Calculated properties

Compound  Case  Method  d(Si–Br) of the new bond in the product [Å]
Si(111) whose top-layer Si atoms each carry one H  etch step (*Si)SiBr3 → *SiBr + SiBr2(g) (SiBr2 leaving), simulation cell with a 1.15 nm² cross-section parallel to the surface  r2SCAN+rVV10  2.26